Formula; Space group; System; Method; Result
LaCuSi; P63/mmc; (10-12) surface plane, CuSi termination above 2 La; r2SCAN; "outer atoms move out from slab middle (Cu) -0.24 Å; outer atoms move out from slab middle (Si) -0.26 Å"
Sr5CaO6; C2/m; (111) surface plane, Sr2O2 termination above SrCaO2; r2SCAN; "outer atoms move out from slab middle (O) -0.17 Å; outer atoms move out from slab middle (Sr) -0.03 Å"
C11b TaNi2; -; (110) surface plane, TaNi2 termination above TaNi2; r2SCAN; "outer atoms move out from slab middle (Ni) -0.11 Å; outer atoms move out from slab middle (Ta) -0.01 Å"
melilite-type Sr2ZnGe2OS6; -; (110) surface plane, half a plane of Zn termination above 2 S; r2SCAN; outer atoms move out from slab middle (Zn) -1.03 Å